{"compound": "Si7C", "space_group": "I-42m", "system": "(100) surface, 5.2 Å film", "method": "Tersoff (force field)", "specific surface energy [J/m²]": 2.6}
{"compound": "Co1 Ge2 Ti2", "space_group": "P4/mbm", "system": "(100) slab, 6.1 Å film", "method": "SOGGA", "remark": "doubtful: it includes the strain energy of another functional's geometry", "specific surface energy [J/m²]": 2.1}
{"compound": "Cd1 Hg2 Se1 Te2", "space_group": "Imm2", "system": "(100) slab, 4.5 Å film", "method": "HISS+SOC", "remark": "doubtful: it includes the strain energy of another functional's geometry", "specific surface energy [J/m²]": 0.2}
{"compound": "B1 Ga2 N2 P1", "space_group": "Imm2", "system": "(100) slab, 4.8 Å film", "method": "r2SCAN+rVV10", "specific surface energy [J/m²]": 1.6}
{"compound": "YbIr", "space_group": "Pm-3m", "system": "(110) surface, 6.9 Å film", "method": "r2SCAN", "specific surface energy [J/m²]": 1.6}
{"compound": "HgZnO2", "space_group": "R-3m", "system": "(10-10) surface, 3.7 Å film", "method": "r2SCAN", "specific surface energy [J/m²]": 1.2}
{"compound": "VNi", "space_group": "P4/nmm", "system": "(101) surface, 10.3 Å film", "method": "WC", "remark": "doubtful: it includes the strain energy of another functional's geometry", "specific surface energy [J/m²]": 3.4}
{"compound": "Ni2Cu2Al3", "space_group": "R3m", "system": "(11-20) surface, 5.4 Å film", "method": "PET-OMat-S (machine-learned potential)", "specific surface energy [J/m²]": 1.4}
{"compound": "As1 Ba2 O1 P1 Zn2", "space_group": "Cm", "system": "(010) slab, 10.1 Å film", "method": "PBEsol", "specific surface energy [J/m²]": 0.9}
{"compound": "N2 W1", "space_group": "P6422", "system": "(11-20) slab, 9.7 Å film", "method": "MACE-MPA-0 (machine-learned potential)", "specific surface energy [J/m²]": 2.1}
{"compound": "Au3 Bi1 Sn2", "space_group": "P21/m", "system": "(010) slab, 8.4 Å film", "method": "PBEsol", "specific surface energy [J/m²]": 0.6}
{"compound": "Au1 Pd1 Sb1 Sn1", "space_group": "P3m1", "system": "(11-20) slab, 4.2 Å film", "method": "N12", "specific surface energy [J/m²]": 0.6}